| formula | theory | result |
|---|---|---|
| Ag(100)\|NiO\|NiO\|ZnO at +0.7% strain | VASP (PBE+U) | surface work function 3.47 eV; energy of ordering (ΔE$_{order}$) 46.3 meV; separation work 0.472 J m⁻² |
| Ag(100)\|MgO\|NiO\|NiO at −0.5% strain | VASP (PBE+U) | surface work function 3.56 eV; energy of ordering (ΔE$_{order}$) 52.1 meV; separation work 0.365 J m⁻² |
| Ag(100)/NiO/NiO stack strained by +2% | PBE+U | surface work function 3.60 eV; energy of ordering (ΔE$_{order}$) 47.4 meV; 2D stress of the film 3.54 N/m; separation work 0.490 J m⁻² |